DFT results

bixbyite In2O3 [Ia-3], N on O's site next to N on O's site, charge +1, spin 1/2, about C2 symmetry, nucleus: N with 1 N at 1.40 Å and 3 In at 2.22 to 2.30 Å, part of the defect and with the most spin, mean of 2 alike
functional: HSE06
local p-channel spin population (PAW-sphere projection): 0.294 electrons

Me2O adsorbed on hydroxylated α-Al2O3(0001), with 15.3 bridging OH per nm², coverage 0.73 per nm², intact
functional: r2SCAN+rVV10
Bader net charge on the adsorbed molecule or its fragments: 0.01 e
VL shift upon adsorption: -0.33 eV